Simulation summary

| Compound | Symmetry | Case | Functional | Remark | Shear strain (engineering) at peak stress [%] |
|---|---|---|---|---|---|
| ruthenium monoaluminide | Pm$\bar{3}$m | in shear on (110) along [1-11], other stresses relaxed | DFT-r2SCAN | not checked against measurements; in r2SCAN an instability sets in before the peak | 24.5 |